Simulation summary

1. BaSrGe3(001) slab in Cmcm, orthorhombic, 10.5 Å thin film: HSE06 (remark: doubtful: it includes the strain energy of another functional's geometry) surface energy 0.5 J m-2
2. PdNi4In in F-43m, cubic, Cd_In, 1 of 4 replaced: r²SCAN+rVV10 density of states N(E) averaged over approximately EF ± 0.4 eV 1.077 states/eV per atom
3. Y3Se2 in P-3m1, Te substituting for Se, 1 in 14: PBEsol density of states N(E) averaged over approximately EF ± 0.4 eV 0.722 states/eV per atom
4. dilead trioxide in Pnma, orthorhombic: HSE06 ΔHf -0.8 eV atom⁻¹; vs experiment: Pb2O3 (P21/c): formation enthalpy = -491.7 kJ/mol (298 K)
5. cubic trihafnium tetranitride in I-43d, cubic, Rh_Hf, 1 of 12 replaced: HSE06 computed maximum gap around the Fermi energy 1.589 eV, computed HOMO-LUMO energy gap ΔEHL 0.000 eV; vs experiment: undoped Hf3N4 (cubic (c-Hf3N4), I-43d): band gap = 1.8 eV
6. Ti4In, (010) film, about 8 Å thick ({001} on the underlying tetragonal axes), with Tl for the outermost In: PBEsol density of states N(E) averaged over approximately EF ± 0.2 eV 1.486 states/eV per atom, spin polarization around the Fermi energy 5.97 %, largest on-site spin moment 0.492 μ_B
7. CuBSe2(010) slab in Pna2_1, orthorhombic, 3.7 Å thin film: r2SCAN surface energy 0.3 J m-2
8. Pt8Sb in I4/mmm, tetragonal, Sb_Pt⁰ (next to 11 Pt and 1 Sb), 27-atom supercell, Sb-rich conditions: r²SCAN+rVV10+SOC (remark: doubtful: it includes the strain energy of another functional's geometry) E_form -0.3 eV